Task: estimate the r²SCAN+rVV10 result for InTe₂Y in #38.
Answer: energy of formation -1.12 eV per atom

Q: What does r2SCAN give for AgAs₃Cu₄O₁₂ in #15?
A: The electron density of states mass is 8.4 m_e, the effective density of conduction states at 300 K is 6.1e+20 per cm³, the distance to the next conduction band of its spin is 0.00 eV, the hole mass is 6.7 m_e, the hole density of states mass is 6.1 m_e and the effective density of valence states at 300 K is 3.8e+20 per cm³.

Task: estimate the r2SCAN result for Al₄ScW₂ in #139.
Answer: elastic constant (C11) 274 GPa, elastic constant (C12) 111 GPa, elastic constant (C13) 65.4 GPa, elastic constant (C33) 382 GPa, elastic constant (C44) 80.0 GPa and elastic constant (C66) 133 GPa

Q: What does r2SCAN give for Ag₂O₇Ta₂ in #227?
A: The interband ε2 (3 eV) is 1.0 and the interband ε2 (5 eV) is 6.8.

Q: What does r2SCAN give for InZnZr₂ in #123?
A: The interband ε2 (3 eV) is 16 and the interband ε2 (5 eV) is 12.

Q: What does HSE06 give for C₂₄H₃₂Br₂N₄O₆ in #2?
A: The calculated least direct gap is 4.22 eV and the calculated band gap with spin-orbit coupling is 4.22 eV.

Task: estimate the r²SCAN with spin–orbit coupling result for CaTa2O6 in Pnma.
Answer: valence spin splitting 0.00 meV, valence spin splitting coefficient α 0.00 eV Å, conduction spin splitting 0.00 meV and conduction spin splitting coefficient α 0.00 eV Å

Task: estimate the r²SCAN shifted to the HSE06 gap result for Cu₂(SeO₃)₂·H₂O in #14.
Answer: onset of direct absorption at 1 per μm 3.73 eV, calculated onset above band gap 0.07 eV, onset of direct absorption at 10 per μm 3.90 eV, direct absorption at 589 nm 0.00 per μm and efficiency of an ideal solar cell 0.5 μm thick by direct absorption 0.5 %

Q: What does r²SCAN shifted to the HSE06 gap give for InLi₂S₄Sb in #10?
A: The refractive index at long wavelengths is 2.91, the electronic permittivity is 8.45, the refractive index at 589 nm is 3.43, the birefringence at long wavelengths is 0.169, the birefringence at 589 nm is 0.620 and the onset of direct absorption at 1 per μm is 2.13 eV.

Q: What does r2SCAN give for CaRh₈Y₃ in #160?
A: The states at the Fermi level is 0.53 per eV per atom.

Task: estimate the r2SCAN result for Al₂PdRh in #123.
Answer: unscreened plasma energy of free electrons 6.62 eV, least unscreened plasma energy over polarisations 5.07 eV, lowest plasmon 19.48 eV, plasmonic quality −ε1/ε2 at 633 nm 0.39, sunlight absorbed by an opaque piece 36 % and daylight through a 10 nm film 48 %

Task: estimate the r2SCAN result for Mg6Pd in Cmcm.
Answer: mean Bader charge (Pd) -5.23 e